| Formula | Symmetry | Functional | Linear-response Néel temperature T_N [K] |
|---|---|---|---|
| SrNd2Cu2O6 | I4/mmm | r²SCAN linear response, Monte Carlo | 290 |
| CrMoO3 | P2/c | r²SCAN linear response, Monte Carlo | 652 |